Q: What does PBEsol give for the (100) surface of NiAuSn₂ (Pmmn, no. 59) (7.7 Å thick)?
A: The E_surf is 0.80 J m⁻².

Q: What does r²SCAN give for MgBeSi2AsP3 (P1)?
A: The hole effective mass mh* harmonically averaged over directions is 0.363 m₀, the GH is 49.91 GPa, the polycrystalline Young's modulus (Hill) is 125.2 GPa, the energy of mixing ΔE_mix (reference states: MgBeSi₂As₄ and MgBeSi₂P₄, both in space group I-4) is 3.253 meV atom⁻¹, the Poisson's ratio (Hill) is 0.254 and the aggregate compressional wave velocity VP is 7.397 km/s.